Computed values

Q: What does r2SCAN+rVV10 give for the reaction MoO2Cl2 → MoO2Cl* + Cl* at a full inhibitor layer of benzaldehyde (bound by benzaldehyde → benzaldehyde*; 2.2 per nm²), less one molecule per cell, on bare TiN(100) (1.78 nm² cell)?
A: The Bader charge of the reacting Ti atom at the transition state is 1.86 e, the Bader charge of the reacting Mo atom at the transition state is 1.70 e and the Bader charge of the reacting Cl atom at the transition state is -0.69 e.